DFT results

When L10 PtCd is calculated with r2SCAN, the mean Bader basin volume (Pt) is 19.6 Å³ and the mean Bader basin volume (Cd) is 14.4 Å³.

We ran r2SCAN on BaCa2LaAu [P4/mmm, #123] and found that its mean Bader basin volume (Ba) is 45.1 Å³, its mean Bader basin volume (Ca) is 22.9 Å³, its mean Bader basin volume (La) is 54.6 Å³ and its mean Bader basin volume (Au) is 62.4 Å³.

We ran r2SCAN+rVV10 on GdScH2Cl4 [P-6m2, #187] and found that its mean Bader basin volume (Gd) is 14.6 Å³, its mean Bader basin volume (Sc) is 9.9 Å³, its mean Bader basin volume (H) is 6.5 Å³ and its mean Bader basin volume (Cl) is 27.5 Å³.

We ran r2SCAN on Co2VSe4 [C2/m] and found that its mean Bader basin volume (Co) is 10.7 Å³, its mean Bader basin volume (V) is 10.3 Å³ and its mean Bader basin volume (Se) is 22.8 Å³.

We ran r2SCAN+rVV10 on CsGaSe2-mC64 and found that its mean Bader basin volume (Cs) is 37.3 Å³, its mean Bader basin volume (Ga) is 14.5 Å³ and its mean Bader basin volume (Se) is 37.1 Å³.

When Ca2Ir2Ga3Sn [Cm] is calculated with r2SCAN, the mean Bader basin volume (Ca) is 13.7 Å³, the mean Bader basin volume (Ir) is 26.2 Å³, the mean Bader basin volume (Ga) is 18.6 Å³ and the mean Bader basin volume (Sn) is 24.6 Å³.

When Y6SbAs2S3 [C2/m, #12] is calculated with r2SCAN, the mean Bader basin volume (Y) is 15.8 Å³, the mean Bader basin volume (Sb) is 37.9 Å³, the mean Bader basin volume (As) is 33.0 Å³ and the mean Bader basin volume (S) is 29.0 Å³.

When VFePt6 [P4/mmm, #123] is calculated with r2SCAN, the mean Bader basin volume (V) is 9.1 Å³, the mean Bader basin volume (Fe) is 9.6 Å³ and the mean Bader basin volume (Pt) is 16.5 Å³.

We ran r2SCAN+rVV10 on Ga2HfF6 [P-3m1, #164] and found that its mean Bader basin volume (Ga) is 24.4 Å³, its mean Bader basin volume (Hf) is 9.8 Å³ and its mean Bader basin volume (F) is 16.4 Å³.

We ran r2SCAN+rVV10 on Zn(NH3)2(NH2)Br [P21/c] and found that its mean Bader basin volume (Zn) is 12.4 Å³, its mean Bader basin volume (N) is 17.1 Å³, its mean Bader basin volume (H) is 3.9 Å³ and its mean Bader basin volume (Br) is 40.0 Å³.

We ran r2SCAN on AcCoSn2 [Cmcm] and found that its mean Bader basin volume (Ac) is 26.9 Å³, its mean Bader basin volume (Co) is 17.2 Å³ and its mean Bader basin volume (Sn) is 28.7 Å³.

When Y4Co3Ga16 [P4/mmm, #123] is calculated with r2SCAN, the mean Bader basin volume (Y) is 15.0 Å³, the mean Bader basin volume (Co) is 14.3 Å³ and the mean Bader basin volume (Ga) is 18.2 Å³.